Simulation summary

1. single Zn adatom on freestanding monolayer graphene with a divacancy edged by 4 alternating N and O dopants, at the transition state for passing through: r2SCAN+rVV10 (remark: the spin state depends on the k-mesh) Zn magnetic moment (Hirshfeld) 0.57 μ_B, net spin moment 0.99 μ_B